First-principles data

* hydroxylated β-Ga<sub>2</sub>O<sub>3</sub>(010) (5.8 nm⁻² terminal OH, 5.8 nm⁻² bridging OH), etch step *Ga + *OH + HF(g) + HF(g) → *Ga-F + HF(g) + H2O(g) (HF turning OH into H2O, with a second HF as the proton's relay), simulation cell of 1.37 nm²: r2SCAN+rVV10 (remark: the saddle covers only a later part of the step) Ga-F distance at the transition state (a bond that the reaction forms) 3.15 Å, F-H distance at the transition state (a bond that the reaction forms) 1.51 Å, O-H distance at the transition state (a bond that the reaction forms) 1.03 Å, F-H distance at the TS (shorter of the two bonds cleaved) 0.97 Å, F···H distance in the TS, longer of the two bonds that break 1.52 Å, scissile O–Ga bond length in the transition structure 2.03 Å